Calculated properties

Calculations on the interface of PbTi0.5Zr0.5O3 with LaScO3 on a (001) GdScO3 substrate with a dielectric-dependent hybrid with spin–orbit coupling yield a valence-band offset (PbTi0.5Zr0.5O3 minus LaScO3) of 0.909 eV, a calculated energy gap of PbTi0.5Zr0.5O3 of 3.102 eV and a calculated energy gap of LaScO3 of 6.209 eV.

With a dielectric-dependent hybrid with spin–orbit coupling, we obtain for LaAl0.5Y0.5O3/BaHf0.25Ti0.75O3 on BaHf0.25Ti0.75O3(001) a valence-band offset (LaAl0.5Y0.5O3 minus BaHf0.25Ti0.75O3) of -0.077 eV, a calculated energy gap of LaAl0.5Y0.5O3 of 6.708 eV and a calculated energy gap of BaHf0.25Ti0.75O3 of 3.423 eV.